First-principles data

| crystal | space group | functional | result |
|---|---|---|---|
| olivine-type Na₂BeF₄ | - | r²SCAN | bulk elastic modulus 43 GPa |
| LaIr2GaSn | P4/nmm | r²SCAN | ρλ figure of merit along the worst transport axis 21.5 ×10⁻¹⁶ Ω m² |